First-principles data

Ba3GaPO7 in P63mc; PBE0@PBE; computed smallest direct gap: 5.663 eV
VHfTaC3 in P-3m1, P-3m1 order with 33% unlike pairs; GGA-PBE; density of states within about 0.4 eV of the Fermi level: 0.344 states/eV per atom
Mg6ZnS7 in R-3m, +2% uniaxial strain along [0001], other dimensions held; GGA-PBEsol; computed smallest direct gap: 2.151 eV
GaAlN2 in P3m1; r²SCAN; volume: 10.9 Å³ per atom
beta-copper aluminum oxide, +3% biaxial strain in the (010) plane; HSE; computed smallest direct gap: 2.115 eV
CaPbSn2Se6 in P4/mmm; GGA-PBE (remark: doubtful: it includes the strain energy of another functional's geometry); formation energy: -0.22 eV per atom
Sc2AlN3 in C2/c, +1.5% biaxial strain in the (100) plane; GGA-PBEsol; lattice constant a: 5.280 Å; lattice constant b: 9.408 Å; lattice constant c: 5.393 Å; density: 4.173 g/cm³; mean distance to the nearest neighbour: 2.143 Å; shortest distance from Al to its first shell of neighbours: 2.105 Å
NiClI, atomically thin sheet, -0.5% biaxial strain in its plane; LDA+U; magnetic moment: 0.67 μB per atom